First-principles data

Q: What does r²SCAN+rVV10 give for CsUS2 [R-3m]?
A: The site-resolved magnetic moment (U) is 2.54 μ_B and the site-resolved magnetic moment (S) is -0.03 μ_B.